{"formula": "cubic Ir", "sg": "Fm-3m", "case": "palladium atoms randomly occupying iridium lattice sites, 12.0 per 100 lattice sites", "xc": "r2SCAN on PBEsol geometries", "DOS at EF [states/(eV atom)]": 0.95}
{"formula": "cubic Cu", "sg": "Fm-3m", "case": "arsenic atoms randomly occupying copper lattice sites, 2.9 per 100 lattice sites", "xc": "LDA on PBEsol geometries", "DOS at EF [states/(eV atom)]": 0.29}